r2SCAN+rVV10 gives C₉H₉NO₅S (P-1, triclinic) a hole mass (along c) of 8.3 m_e and a hole mass (at 2° from the normal to the bc plane) of 43 m_e.